Calculated properties

An O atom (bonded to 1 In, 1 Ga and 1 Zn; 2.38 Å from the defect) at an O vacancy holding two H (charge 0; as two H on metals; the missing O was bonded to 1 In and 3 Zn; nearest metals Zn at 1.9 Å, Zn at 2.1 Å, In at 2.1 Å, Zn at 2.8 Å and Zn at 3.3 Å) in amorphous oxide with a metal composition of In:Ga:Zn = 3:1:1 was studied in HSE06 on r2SCAN geometries (remark: such values missed their lab check; a learned potential made the glass), where its ¹⁷O quadrupole coupling constant (C_Q) equals 4.36 MHz. the reaction Co(tmeda)* → Co* + tmeda* on Al/Co-terminated CoAl(110) (tmeda: tetramethylethylenediamine) was studied in harmonic transition-state theory on r2SCAN+rVV10//rev-vdW-DF2 (remark: the same calculation in rev-vdW-DF2 missed its lab check on barriers; the energy of spin polarization is rev-vdW-DF2's; the program warned about an electronic state; no saddle was found on the path; the slab's lower magnetic state isn't used), where its log10(k1/s⁻¹), forward step, T = 200 °C equals -4.5, its log10(k1/s⁻¹), forward step, T = 300 °C equals -1.3, its log10(k1/s⁻¹), forward step, T = 400 °C equals 1.0 and its log10 of the reverse rate constant in s⁻¹ at 300 °C, per site at unit coverages equals 9.6. Within r2SCAN+rVV10, the etch step H(g) → H (on its neighbour Si), with the surface's Si-Si parted (the first reaction of H• near the Si-Si back bond of (*Si)2(*SiCl)SiCl) on Cl-terminated Si(100)-(2×1), one Cl per dimer atom (lateral cell area of 1.18 nm²) (remark: this method missed its lab check on barriers; a lower path may exist; another bond may react more easily; semilocal DFT tends to lower or remove radicals' barriers; the saddle may be that of another motion) is found to have a forward activation barrier starting from the adsorbed reactant of 0.02 eV, a ΔETS (relative to the separated reactants) of -0.05 eV, an activation energy of the reverse reaction of 0.96 eV and an overall activation barrier (maximum energy increase from any state to a subsequent one) of 0.02 eV. the surface reaction CH2NH_ads → CH2_ads + NH_ads on C54 TiSi2(111), Si termination was studied in rev-vdW-DF2 (remark: this method missed its lab check), where its barrier height from the adsorbed reactant to the transition state equals 1.21 eV and its Ea,app (from the gas-phase reactant) equals -0.56 eV.